Simulation summary

| Formula | Symmetry | System | Method | Result |
|---|---|---|---|---|
| wurtzite BeO | P63mc | P substituting for O, 1 in 36 | r2SCAN | substitution energy 11.62 eV |
| RhNi5In3Sn3 | Pmm2 | - | r2SCAN | lattice constant a 4.392 Å; unit-cell parameter b 5.231 Å; cell parameter along the c axis 9.106 Å |